Compound & System & Functional & Remark & Result \\
\hline
H-precovered 4H-SiC(0001) surface with bilayer steps, bare only where the reaction needs open sites & reaction SiH2Cl2(g) → SiH2Cl* + Cl* (dissociative adsorption) at two neighbouring atoms of a step's edge (bare C and bare C), slab model with a 2.62 nm² lateral cell & ωB97M-V//r2SCAN+rVV10 & not checked against measurements & adsorption energy of the reactant before it reacts (negative values mean binding) -0.42 eV; product energy referenced to the separated reactants -2.15 eV \\
low-cristobalite SiO₂(101) with 4.9 single silanol groups per square nanometre & reaction O-SiMe2(NMe2)* + NH2 → O-SiMe2(NMeCH2)* + NH3 (hydrogen abstraction by a radical; following O-H* + SiMe2(NMe2)2 → O-SiMe2(NMe2)* + HNMe2; the grafted Si is bonded to one O of the surface), slab model with a 1.63 nm² lateral cell & ωB97M-V//r2SCAN+rVV10 & not checked against measurements & adsorption energy of the reactant before it reacts (negative values mean binding) -0.08 eV; reaction energy ΔE, separated reactants → separated products -0.63 eV; reaction energy excluding product desorption (separated reactants to adsorbed products) -0.78 eV; desorption energy of the gaseous product 0.15 eV \\